rev-vdW-DF2//r2SCAN+rVV10 gives the etch step *InCl + Cl2(g) → *InCl-Cl + Cl (on 1 P), where Cl is shared with In (Cl2 splitting its Cl-Cl bond; once the site has reacted with 1 Cl2) on bare InP(110) (1.47 nm² cell) (remark: not checked against measurements; a barrierless path may exist; a higher saddle may lie on the way; a lower path may exist; the saddle covers only a later part of the step; the saddle covers only part of the step) a barrier height for the reverse reaction of 0.06 eV.
rev-vdW-DF2//r2SCAN+rVV10 gives the etch step (*N)(*O)2Si(NH2) + HCl(g) → (*N)(*O)2SiCl + NH3(g) (HCl replacing NH2) on amorphous Si2N2O with 1.7 NH2, 3.4 OH and 3.4 NH per nm² (at the Si that starts bonded to O at 1.63, O at 1.64, N at 1.71 and N at 1.72 Å, whose 1.71 Å bond breaks, 1.18 nm² cell) (remark: r2SCAN+rVV10 missed its lab check on barriers; a higher saddle may lie on the way; its edge-sharing tetrahedra may be unusually reactive; one patch of a glass that a learned potential made; one site of one small amorphous model; the saddle covers only a later part of the step; the saddle covers only part of the step; the surface is metastable, as it has a lower form) a reverse barrier height measured from the adsorbed product state of 0.74 eV.